crystal; case; theory; remark; result
ZnSe:Al (F-43m, N_Al = 6.9×10²⁰ cm⁻³, 3.12% of Zn sites); periodic array of neutral dopants, at the undoped r2SCAN lattice, no spin-orbit coupling; r2SCAN meta-GGA; not checked against measurements; "Fermi energy measured from the bottom of the conduction band for rigid filling of the undoped host bands with as many electrons 1.164 eV; density of states at E_F with the host bands unperturbed and E_F shifted to give the same electron concentration 1.9e+21 per eV per cm³"
CdTe:Al (F-43m, N_Al = 2.3×10²⁰ cm⁻³, 1.56% of Cd sites); periodic array of neutral dopants, at the undoped r2SCAN+rVV10 lattice, no spin-orbit coupling; TASK on r2SCAN geometries; not checked against measurements; Fermi level referenced to the CBM in the charged, jellium-compensated undoped cell with as many conduction electrons 0.665 eV